PBEsol+D3(BJ) gives Ca6Si2SO (C2/m) (remark: doubtful: the cell and its end members may not have kept one structure) an E_mix (ref. Ca3SiO and Ca3SiS, both Imma) of 33.18 meV/atom.